First-principles data

1. decomposition step of surface-bound cyclic CH2CH2CH2CH2CH2 to cyclic CH2CH2CH2CH2CH plus adsorbed H on Ru(0001): optB88-vdW//rev-vdW-DF2 (remark: the same calculation in rev-vdW-DF2 missed its lab check) E_a from the adsorbed reactant 0.75 eV, E_TS − E(gas-phase reactant) 0.05 eV
2. CHNH2* dissociation to CNH2* + H* at the (111) surface of molybdenum: r²SCAN+rVV10//rev-vdW-DF2 (remark: the same calculation in rev-vdW-DF2 missed its lab check) E_a from the adsorbed reactant 0.18 eV